Calculated properties

Calculations on the (100) surface of Ru3PtNi2 (Pmma) (5.6 Å film) with DFT (r2SCAN) yield an average DOS within approximately ±0.2 eV of the Fermi level of 1.508 states/eV per atom.

With DFT (r2SCAN), we obtain for a neutral Al vacancy in AuAlS2 (P42/m) (32-atom cell, from the pure elements) a formation energy E_f of 5.83 eV.

Calculations on the (100) surface of Au8Ag3 (C2/m) (4.4 Å film) with HISS yield a theoretical Eg of 0.00 eV.

Calculations on the (001) surface of RbZnI3 (C2/m) (11.7 Å film) with hybrid DFT (HSE06) yield an ionisation energy of 6.62 eV.

With hybrid DFT (HSE06), we obtain for the neutral Al vacancy (next to 8 Al, 3 Ti and 1 W) in TiNbWAl9 (Cm, no. 8) (36-atom host supercell, chemical potentials taken from the elemental phases) (remark: doubtful: it includes the strain energy of another functional's geometry) a formation energy E_f of 2.45 eV.

Calculations on neutral antisite La on the Ag sublattice in La5AgSn2 (I4/mmm, no. 139) (32-atom host supercell, chemical potentials taken from the elemental phases) with DFT (LDA) (remark: doubtful: it includes the strain energy of another functional's geometry) yield a formation energy E_f of -0.81 eV.

Calculations on the (010) surface of ordered InP0.5Sb0.5 (Cm, no. 8) (t_film = 8.8 Å) with hybrid DFT (HSE06) yield an electron affinity χ of 3.63 eV.

With SOGGA, we obtain for the (110) surface of UCo (I213, no. 199) (t_film = 8.8 Å) a max. atomic spin moment ms of 1.062 μ_B.

With r2SCAN+SOC, we obtain for neutral antisite Ga on the La sublattice in La2Rh4GaSn3 (P-4m2, no. 115) (periodic cell with 30 atoms) an average DOS within approximately ±0.4 eV of the Fermi level of 0.542 states/eV per atom.

With r2SCAN-L, we obtain for the neutral W vacancy in WMoS3Se (Imm2, no. 44) (24-atom host supercell, chemical potentials taken from the elemental phases) (remark: doubtful: it includes the strain energy of another functional's geometry) a formation energy E_f of 4.84 eV.

With r2SCAN+SOC, we obtain for the (100) surface of CsK2Au2 (Cmc21) (10.3 Å film) an E_vac − EF of 2.08 eV.

With DFT (r2SCAN), we obtain for the neutral C vacancy (3-fold site) in calcium squarate (CaC4O4) (I41/amd, no. 141) (36-atom host supercell, chemical potentials taken from the elemental phases) a formation energy E_f of 1.37 eV.